amorphous InGaZnO4 of low density (5.24 g/cm³), H atom (neighbours Ga at 1.69 Å (which has 4 O), Ga at 1.85 Å (4 O); nearest O at 2.60 and 2.79 Å) at an O vacancy holding two H (charge +2; as one H on metal and a hydroxyl; the missing O was bonded to 2 Ga and 1 Zn; nearest metals Ga at 1.9 Å, Ga at 1.9 Å, Zn at 2.6 Å, In at 3.6 Å and Ga at 3.8 Å) | LAK on r2SCAN geometries (remark: such values missed their lab check, which had only other elements; a learned potential made the glass) | electric quadrupole coupling constant C_Q of the ²H nucleus: 0.075 MHz | electric field gradient asymmetry parameter: 0.10